Calculations on tetragonal HfZr4Ag (space group P4/mmm, no. 123) with DFT (r2SCAN) yield an energy width ΔE of the hyperbolic window of 0.00 eV and an interband ε_2 averaged over 800–2500 nm of 47.
With DFT (r2SCAN), we obtain for cubic Mo3RhN (space group Pm-3m, no. 221) (remark: metallic, and in good metals electrons carry most of the heat) a Pugh's ratio B/G of 2.03, a longitudinal sound velocity of 7.02 km/s, a transverse elastic wave velocity v_t of 3.83 km/s, an average sound velocity of 4.27 km/s, a Debye temperature θ_D of 535 K and a glass limit of κ_lat of 1.4 W/mK.
With r2SCAN+rVV10 shifted to the HSE06 gap, we obtain for triclinic Y6IrBr10 (space group P-1, no. 2) a calculated optical absorption onset relative to E_g of 0.10 eV, a photon energy at which the direct absorption coefficient reaches 10 μm⁻¹ of 1.75 eV, a direct-transition absorption coefficient α(589 nm) of 16 per μm and a η_max of an ideal 0.5 μm thick solar cell (direct transitions only) of 9.0 %.
Calculations on CsVO2(SO4) (space group Pbcm) with DFT (r2SCAN) yield a magnitude of e²qQ/h at the V site of 8.15 MHz, a highest-frequency V NQR line of 1.58 MHz, a principal EFG component V_zz at the S site of -4.69 ×10²¹ V/m², a sulfur electric field gradient (EFG) asymmetry parameter of 0.96, a magnitude of e²qQ/h at the S site of 7.88 MHz and a highest-frequency S NQR line of 4.51 MHz.